* β-Si<sub>3</sub>N<sub>4</sub>, vacancy on the N sublattice, charge +2, spin 1/2, on the N site with 3 Si at a mean 1.73 Å, about Cs symmetry, nucleus: N with 3 Si at 1.68 to 1.76 Å, 3.79 Å from the atom with the most spin, mean of 2 alike: HSE06 (remark: this charge is never the stable one) a<sub>iso</sub>(¹⁴N) 4.06 MHz, dipolar hyperfine coupling T of ¹⁴N (A∥ = A<sub>iso</sub> + 2T) 1.13 MHz, e²Qq/h (¹⁴N) -2.19 MHz, electric field gradient asymmetry parameter 0.26, Voronoi spin population of the atom 0.021 electrons, s-orbital spin population in the atom's PAW sphere 0.002 electrons